Computed values

formula	space group	case	method	maximum long-time d-shell magnetic moment in the paramagnetic phase [Bohr magnetons]	instantaneous d-shell moment (maximum over sites) [Bohr magnetons]
titanium bismuth selenide (TiBiSe2)	#187	neutral Ti antisite on the Bi site, calculated in a cell of 36 atoms	PBEsol+DMFT	1.113	1.823
K2Pd3Te4	Fmmm	(001) surface, 6.7 Å film	PBEsol+DMFT	0.010	0.710